Computed values

RPBE run on Mo [Im-3m], ordered alloy with Nb substituting for 1 of 16 Mo atoms, neutral Mo15Nb supercell, space group Pm-3m, uniaxial tension along [100], transverse stresses relaxed (remark: not checked against measurements; earlier instabilities weren't tested; too small to tell from the k-mesh's error) finished: change in the ideal tensile strength from the pure host's = -1.1 %